Simulation summary

Within DFT (r2SCAN), LiH3As2O7 (space group C2/m) is found to have an enthalpy of formation of -1.37 eV per atom. Mn3Ta (space group P3m1, #156) was studied in DFT (r2SCAN), where its enthalpy of formation equals -0.04 eV per atom. BeAu2 (space group I4/mmm, #139) was studied in optB86b-vdW, where its enthalpy of formation equals -0.15 eV per atom. CdCu2GeSe3S (space group Cm, #8) was studied in r2SCAN+rVV10, where its enthalpy of formation equals -0.43 eV per atom. Th3OsC3 (space group Cmcm) was studied in DFT (r2SCAN), where its enthalpy of formation equals -0.38 eV per atom. nickeline (NiAs) was studied in DFT (r2SCAN), where its enthalpy of formation equals -0.29 eV per atom. Experimentally, it has a formation enthalpy of -73.3 kJ/mol, or -0.38 eV/atom (298.15 K). Hg3KCs4F12 (space group Im-3m, #229) was studied in DFT (r2SCAN), where its enthalpy of formation equals -2.30 eV per atom. Within DFT (r2SCAN), Ca5Ga6O14 (space group Cmc21) is found to have an enthalpy of formation of -2.59 eV per atom. Within DFT (r2SCAN), ZrMoN2 (space group Pnma) is found to have an enthalpy of formation of -1.28 eV per atom. Within DFT (r2SCAN), YUS2 (space group R-3m) is found to have an enthalpy of formation of -2.01 eV per atom. K2SbF5 (space group Cmcm, #63) was studied in DFT (r2SCAN), where its enthalpy of formation equals -2.83 eV per atom. Within r2SCANh, NbCa2O4 (space group Pbca, #61) is found to have an enthalpy of formation of -3.08 eV per atom.